DFT results

Calculations on a C atom occupying an O lattice site (CO) in zincite (zinc(II) oxide) (charge -1, spin 1/2, about C1 symmetry, nucleus: Zn with 1 C at 1.96 Å and 3 O at 1.98 to 2.03 Å, 1.96 Å from the atom with the most spin) with PBEsol on HSE06 geometries (remark: the isotropic part lacks core polarization) yield a ⁶⁷Zn Fermi contact parameter a of 73.8 MHz and an axial hyperfine parameter b(⁶⁷Zn) (where A∥ = a + 2b) of 8.39 MHz. With LAK ΔSCF on r2SCAN geometries, we obtain for an O atom (neighbours Ga at 1.90 Å (which has 3 O), Ga at 1.94 Å (4 O), Zn at 2.12 Å (3 O), In at 2.27 Å (6 O); 2.58 Å from the defect) at an O vacancy holding two H (charge 0; as two H on metals; the missing O was bonded to 2 Ga and 1 Zn; nearest metals Ga at 1.7 Å, Ga at 1.9 Å, Zn at 2.0 Å, Zn at 3.8 Å and In at 3.9 Å) in amorphous InGaZnO4 (remark: not checked against measurements; a learned potential made the glass) a ΔBE(O 1s) relative to the O mean in the defect-free film of 0.65 eV. With HSE06-D3(BJ)//r2SCAN+rVV10 with a ωB97M-V cluster correction, we obtain for the etch step (*Si)(*SiH)2SiH + HCl(g) → (*Si)(*SiH)2SiCl + H2(g) (HCl replacing H) on (110) surface of silicon with every outermost atom terminated by a single hydrogen atom (1.25 nm² cell) (remark: not checked against measurements) an E_ads of the reactant (negative if bound) of -0.12 eV, a net energy change from isolated reactants to isolated products of -0.81 eV and an energy of reaction from infinitely separated reactants to surface-bound products prior to desorption of -0.11 eV. Calculations on the reaction O-H* + SiPh(OMe)3 → O-SiPh(OMe)2* + MeOH (SiPh(OMe)3 = trimethoxy(phenyl)silane) on amorphous HfO2 film surface with an areal OH density of 6.7/nm² (1.19 nm² cell, gas at 10 Pa) with transition-state theory on optB88-vdW//r2SCAN+rVV10 (remark: r2SCAN+rVV10 missed its lab check on sticking probabilities; one patch of a glass that a learned potential made; the saddle covers only part of the step) yield a base-10 logarithm of the reverse rate coefficient in s⁻¹ at 250 °C of 7.8 and a log10 of the reaction probability at 250 °C of -0.1. With r2SCAN+rVV10, we obtain for HCl/AlN(10-10) (2.2 molecules nm⁻² adsorbed on the clean surface) (0.93 nm² cell) a mean net atomic charge (Bader) of added H with 1 N neighbours of 0.40 e and a mean H-N bond length for added hydrogen bonded to 1 N of 1.025 Å. With CCSD(T)//ωB97X-D3(BJ), we obtain for the gas-phase dissociative ionization e⁻ + BH3 → BH2⁺ + H + 2 e⁻ (remark: not checked against measurements) a thermochemical threshold Eth(0 K) of 12.69 eV. With transition-state theory on PBE0-D3(BJ), we obtain for the gas-phase reaction BH2(OiPr) → BH + iPrOH (remark: not checked against measurements; the saddle lies below the separated products) a log10(k∞/s⁻¹) at 200 °C of -39.1, a log10(k∞/s⁻¹) at 300 °C of -29.1 and a log10(k∞/s⁻¹) at 400 °C of -22.1. Calculations on Re2Sc5C7 [#65] (r2SCAN structure, axes c < a < b) with LAK yield a ballistic-limit conductance per cross-sectional area, current crossing the (111) plane of 0.297 ×10¹⁵ S/m². Calculations on a B atom occupying a Sb lattice site (BSb) in cubic aluminium antimonide (charge -2, no free-carrier scattering, 1e20 defects/cm³, 300 K, relaxation-time approximation) with HSE06 (partly with r2SCAN force constants) + T-matrix and Boltzmann transport (remark: the same calculation in r2SCAN missed its lab check on dopants that give free carriers; the defect's scattering is probably a little low) yield a 50% accumulation frequency of the lattice thermal conductivity of 1.1 THz and a phonon mean free path ℓ at which the normalised accumulated κ is 50% of 580 nm. With optB88-vdW//rev-vdW-DF2, we obtain for the reaction NbCl2* → NbCl* + Cl* on Si-terminated NbSi2(10-12) (remark: this method puts whole depositions too far uphill; the surface itself rearranges) an energy change of the surface reaction, each species adsorbed on its own of -0.09 eV. Calculations on a C atom (in a molecule with no bond to the surface; bonded to H, O and C) of intact adsorbed MeCHO on silanol-terminated SiO2 (α-cristobalite, (101) face) with 4.9 single ≡Si–OH sites per nm² (coverage 0.61 per nm²) with PBEsol ΔSCF on r2SCAN+rVV10 geometries (remark: not checked against measurements; at best metastable, as a reacted form is lower; less sure, as electrons probably drifted into a level that the hole pulls down) yield a core-level C 1s binding-energy shift (relative to C bonded to H, O and C in gaseous MeCHO) of 0.12 eV. With r2SCAN+rVV10, we obtain for a 3-atom Al cluster on TiN(111), with a full layer of NH in the places of the next N (lowest form found, unreacted with the surface) (remark: this method missed its lab check; an idealized termination) a −E_form per atom of the adsorbed cluster, relative to isolated adatoms (positive = stable) of -0.27 eV, a dissociation energy for loss of one atom as an isolated adatom of -0.48 eV, an E_form per atom (vs. bulk metal) of 0.45 eV and a cohesive energy per atom of the adsorbed cluster, including its bonding to the surface, vs. free atoms (positive = bound) of 3.29 eV. Calculations on the gas-phase dissociative ionization e⁻ + SiH2(SiMe3) → SiH2 + SiMe3⁺ + 2 e⁻ with r2SCAN-D4//ωB97X-D3(BJ) (remark: not checked against measurements) yield a thermochemical threshold Eth(0 K) of 9.05 eV. Calculations on a wurtzite GaN(0001) slab between two RhAl(110) contacts held at equal potential (8 cation planes thick, CsCl-type RhAl strained to fit the film, abrupt single-domain model) with LDA on r2SCAN+rVV10 geometries (remark: not checked against measurements; the electrode is strained by up to 7.4%) yield an Ez in the film (+z along the out-of-plane polarization) of 3.7 MV/cm. Calculations on a C atom (bonded to 3 H and C) of intact adsorbed BuNH2 on pristine molybdenum (110) substrate (coverage 0.89 per nm²) with PBEsol ΔSCF on r2SCAN+rVV10 geometries (remark: not checked against measurements; the hole is probably overscreened in this small cell) yield a core-level C 1s binding-energy shift (relative to C bonded to 3 H and C in gaseous BuNH2, after adding the adsorbate-free surface's work function) of -0.99 eV. Calculations on interstitial B at the Σ7 (321)[-111] symmetric tilt grain boundary in bcc W (one B atom per 0.38 nm² of boundary, pulled along its normal at 0 K with the lateral lattice held, 60-site bicrystal 5.5 Å across at its narrowest with boundaries 13 Å apart, strain counted from the clean bicrystal's length) with r²SCAN yield a distance between the B-W neighbours that the load stretches most (at the highest stress) of 3.66 Å, a radius of the largest void, to the nearest nucleus (at the highest stress) of 2.4 Å and a largest lateral slip between neighbouring atoms (at the highest stress) of 0.7 Å. With PBE0-D3(BJ)//ωB97X-D3(BJ), we obtain for the process CHF2CH2(g) + e⁻ → CHF2CH(g) + H⁺(g) + 2e⁻ (parent molecule: 2,2-difluoroethyl radical) (remark: not checked against measurements) a thermochemical threshold Eth(0 K) of 18.26 eV. Calculations on gaseous OsCl4⁻ (quartet, anion of: osmium tetrachloride) with ωB97X-D3(BJ) yield a center–ligand internuclear distance R(Os–Cl) of 2.288 Å, a min ∠Cl-Os-Cl of 90 deg and a maximum Cl–Os–Cl valence angle of 180 deg. Calculations on Cl on the Mo site at the (114)[1-10] symmetric tilt grain boundary in C11b MoSi2 (substituting on the most compressed Mo site, one solute atom per 0.81 nm²) with r²SCAN (remark: not checked against measurements; the solute relaxes over 1 Å off that site) yield a solute binding energy relative to a substitutional site in bulk MoSi2, negative if bound of -0.72 eV. Calculations on aqueous [In(C8H5O4)(OH)(H2O)4]⁺ (octahedral, singlet, ligand bound by 1 carboxyl O, protonated at carboxyl O; ligand, in any protonation state: phthalate) with ωB97M-V/SMD//B3LYP-D4 with 12 explicit outer waters yield a net intrinsic atomic orbital charge of the outer-sphere water molecules of 0.41 e. With LAK on r2SCAN geometries, we obtain for an O atom (bonded to 2 In, 1 Ga and 1 Zn; to 1 In, 1 Ga and 1 Zn without the defect; 3.17 Å from the defect) at interstitial H (charge -1; as a hydroxyl; nearest metals In at 2.7 Å, In at 2.8 Å, In at 2.9 Å, Ga at 2.9 Å and Zn at 3.1 Å) in amorphous In-Ga-Zn-O (In:Ga:Zn = 3:1:1) (remark: such values missed their lab check; a learned potential made the glass; it may ionize in a larger cell; metals trap two of the electrons, and in HSE06 such forms are almost never as stable as charge +1; includes a lasting rearrangement of the glass; the sign means little, as η is near 1) a C_Q (e²qQ/h) of ¹⁷O of 3.55 MHz. Calculations on the CO/Ni(111) adsorption system with detailed balance with unit sticking on optB88-vdW//rev-vdW-DF2 (remark: the same calculation in rev-vdW-DF2 missed its lab check on binding energies) yield a desorption rate constant at 200 °C, log10(k/s⁻¹) of -3.9, a desorption rate constant at 300 °C, log10(k/s⁻¹) of -0.4 and a desorption rate constant at 400 °C, log10(k/s⁻¹) of 2.0. With r2SCAN+rVV10, we obtain for a pseudomorphic Cu bilayer on the Ru(0001) surface (remark: the added element's arrangement is assumed) a Cu d-band center relative to EF, topmost layer of -2.33 eV. Calculations on Ti on Ga's site in alpha-Ga2O3 [R-3c] (charge +1, no free-carrier scattering, 1e20 defects/cm³, averaged over directions) with r2SCAN + T-matrix and Boltzmann transport (remark: this method missed its lab check on dopants that give free carriers; the defect's scattering is probably a little low) yield a lattice thermal conductivity suppression (1 − κL/κL,0) at 300 K of 3.3 % and an increase in thermal resistivity at 300 K of 2.1 m K/kW. Calculations on interstitial Cl diffusion in Cu (copper) [#225] (under 1 bar of Cl2, as if the solution stayed dilute and no compound formed) with PBEsol + harmonic transition-state theory on rescaled r2SCAN geometries and vibrations (remark: not checked against measurements; the small cell strains the interstitial, raising its energy; the small cell strains the saddle, raising its energy) yield a log₁₀[Φ/(atoms m⁻¹ s⁻¹)] at 100 °C of -41.8, a log₁₀[Φ/(atoms m⁻¹ s⁻¹)] at 400 °C of -15.3 and a log₁₀[Φ/(atoms m⁻¹ s⁻¹)] at 800 °C of -2.9. With r²SCAN, we obtain for an O atom (bonded to 1 In and 2 Ga; 3.76 Å from the defect) at an O vacancy holding two H (charge +2; as one H on metal and a hydroxyl; the missing O was bonded to 4 In; nearest metals In at 2.0 Å, In at 2.3 Å, In at 2.4 Å, In at 2.7 Å and In at 3.6 Å) in amorphous In-Ga-Zn oxide (In:Ga:Zn = 2:1:1) (remark: not checked against measurements; a learned potential made the glass; without the cell's charged background, about 0.2 eV higher per unit of positive charge; with the core hole its sign may differ) an O 1s BE shift (initial state only) vs. mean O BE of the defect-free film of 0.23 eV and an O 1s BE shift (initial state only, same atom, defective minus pristine) of 0.24 eV. Calculations on an O atom (neighbours Zn at 1.84 Å (which has 3 O), Zn at 2.01 Å (5 O), In at 2.18 Å (6 O), In at 2.22 Å (6 O); 3.13 Å from the defect) at an O vacancy (charge +2; the missing O was bonded to 1 Ga and 2 Zn; nearest metals Zn at 2.4 Å, Zn at 2.5 Å, Ga at 2.7 Å, In at 2.9 Å and Ga at 3.4 Å) in amorphous In-Ga-Zn-O (In:Ga:Zn = 5:1:3) with r2SCAN with a full core hole (remark: such values missed their lab check; a learned potential made the glass) yield a chemical shift of the O K absorption edge onset vs. the same atom with the defect absent of -0.76 eV and a ΔE_centroid (O K-edge XAS, relative to the same atom without the defect) of 0.09 eV. With r2SCAN+rVV10, we obtain for SiHMe3 adsorbed on fluorinated α-Al2O3(0001), with 15.3 bridging F per nm² (coverage 0.73 per nm², intact) a substrate deformation energy E_def,sub of 0.00 eV, a deformation energy of the adsorbate of 0.00 eV, a ΔE_int of the deformed adsorbate and slab of -0.27 eV and a nonlocal dispersion contribution to the adsorption energy of -0.22 eV. Calculations on NbCl5 adsorbed on a free monolayer of MoS2 (coverage 0.72 per nm², intact) with r2SCAN+rVV10 yield a q_ads (Bader, net) of -0.02 e and a ΔE_vac on adsorption of -0.18 eV. Calculations on the aqueous cleavage of the Ge-Ge bond of GeH2(OH)-GeH3 (a cluster model of germanium) by OH⁻ (3 further explicit waters, etchant at 1 mol/L, associative path) with ωB97M-V/SMD//B3LYP-D4 (remark: this method missed its lab check) yield a ΔEel(separated reactants → reactant complex) of -43.9 kJ/mol, a ΔEel(separated reactants → TS1, Ge–O formation + H transfer) of -17.2 kJ/mol, an electronic energy of the first intermediate (adduct) relative to the separated reactants of -38.3 kJ/mol, an electronic energy of TS2 (Ge–Ge bond cleavage) relative to separated reactants of 0.5 kJ/mol, a ΔE_elec of INT2 (bond broken, new group on the center) vs. separated reactants of -17.5 kJ/mol and a TS3 electronic energy (H transfer, vs. free reactants) of 33.0 kJ/mol. Calculations on a perovskite SrTiO3 supercell of 4 formula units with 1 Ti replaced by Mg and another 2 by Ta (lowest arrangement found, stress-free, space group P1, pseudocubic axes a ≤ b ≤ c) with PBEsol (remark: not checked against measurements) yield an a-axis length of 3.951 Å, a cell parameter along the b axis of 3.956 Å, a c-axis lattice constant of 3.969 Å, a unit-cell volume per formula unit (V/Z) of 62.02 Å³, a mean interoctahedral B–X–B bond angle of 165.0 deg and a maximum deviation of the cell angles from 90° of 0.2 deg. Calculations on monoclinic P21/c ZrO2 with 6.25% cation-site Gd doping and 1.56% of O sites vacant for charge compensation (clamped to the polar phase's (001) plane at -2% biaxial strain, in its own lowest orientation, one quasi-random Zr30Gd2O63 cell) with r2SCAN+rVV10 (remark: not checked against measurements) yield a mean static k value at fixed strain of 18.6, a static permittivity normal to the film at fixed strain, with its long axis along the film's normal and its twofold axis in the film's plane of 16.1, an average ion-clamped dielectric constant ε∞ of 4.83, a smallest principal component of the clamped static dielectric tensor of 15.9, an ε2^S (static, ε1^S ≤ ε2^S ≤ ε3^S, principal values) of 19.3 and a largest principal low-frequency dielectric constant, clamped (fixed strain) of 20.4.